First-principles data

With r2SCAN+rVV10, we obtain for the dimerized Ge(100)-(2×1) surface with one H per dimer atom, after 1.6 O/nm² are adsorbed (1.28 nm^2 surface supercell) (remark: a rebuilt layer, which a real surface needn't reach; this method missed its lab check on level shifts) a shift of the vacuum level from the unmodified surface, relative to the potential deep in the slab of 0.06 eV.
With HSE06//r2SCAN+rVV10, we obtain for a restructured bare (0001)-oriented beta-Si3N4 surface after exchanging 1.3 × 10¹⁴ N atoms/cm² for 3 Br apiece (1.50 nm^2 surface supercell) (remark: a rebuilt layer, which a real surface needn't reach) a shift of the vacuum level from the unmodified surface, relative to the potential deep in the slab of 0.24 eV.
Calculations on GaN(10-10) with 4.1 × 10¹⁴ OH cm⁻² replaced by Cl, starting from one OH per top Ga and one H per top N (0.99 nm^2 surface supercell) with r2SCAN+rVV10 yield a shift of the vacuum level from the unmodified surface, relative to the potential deep in the slab of 0.94 eV.